Formula & Method & Remark & Thermodynamic threshold (T = 0 K) [eV] \\
\hline
gas-phase dissociative electron attachment e⁻ + MoCpH(CO)2 → MoH(CO)2 + Cp⁻ & r2SCAN-D4//ωB97X-D3(BJ) & not checked against measurements; a ground state's spin is unsure & 2.40 \\
the gas-phase dissociative electron attachment e⁻ + Ta(vinyl)F4 → Ta(vinyl)F3 + F⁻ & r2SCAN-D4//ωB97X-D3(BJ) & not checked against measurements & 2.86 \\